Simulation summary

| compound | symmetry | method | result |
|---|---|---|---|
| Y2ScMg3 | P4/mmm | DFT (r2SCAN) | magnetisation 0.013 T; spin polarisation at Fermi level -14 % |
| Li2CoP4O12 | C2/c | r2SCAN+U | magnetisation 0.15 T |
| Ba8La | I4/mmm | DFT (r2SCAN) | magnetisation 0.024 T; spin polarisation at Fermi level 57 % |
| CoVTe4 | Pmn21 | r2SCAN+rVV10 | magnetisation 0.077 T; spin polarisation at Fermi level 14 % |
| Li2AmN2 | P-3m1 | DFT (r2SCAN) | magnetisation 1.01 T; spin polarisation at Fermi level 100 % |
| Na3LaCe2S6 | C2/m | r2SCAN+rVV10 | magnetisation 0.079 T |
| MnCrVO4 | Imma | r2SCAN+U | magnetisation 0.15 T |
| MnPd5In4 | P4/mmm | DFT (r2SCAN) | magnetisation 0.31 T; spin polarisation at Fermi level -8 % |
| Am(BH4)2 | Fdd2 | DFT (r2SCAN) | magnetisation 0.73 T |
| MoMnFe4 | F-43m | DFT (r2SCAN) | magnetisation 1.84 T; spin polarisation at Fermi level 3 % |
| CsRbNpBr6 | P-31c | r2SCAN+rVV10 | magnetisation 0.094 T |
| CeVOSe2 | C2/m | DFT (r2SCAN) | magnetisation 0.37 T; spin polarisation at Fermi level 97 % |
| NaLi2PbF8 | P2/m | DFT (r2SCAN) | magnetisation 0.079 T |
| BaCa3Pd | Pm-3m | DFT (r2SCAN) | magnetisation 0.031 T; spin polarisation at Fermi level -47 % |
| C18H18Cu3N18Na2O6 | P-1 | r2SCAN+rVV10 | magnetisation 0.050 T |
| Sr3CaCu | P21/m | DFT (r2SCAN) | magnetisation 0.018 T; spin polarisation at Fermi level 14 % |